[HSE06] Ti2VC2 (space group C2/m, No. 12): density of electronic states g(E) within roughly 0.4 eV on either side of the Fermi level = 0.402 states/eV per atom
[r²SCAN] A15 Nb3Ge (space group Pm-3n), Au substituting for Nb, 1 in 24: density of electronic states g(E) within roughly 0.4 eV on either side of the Fermi level = 0.820 states/eV per atom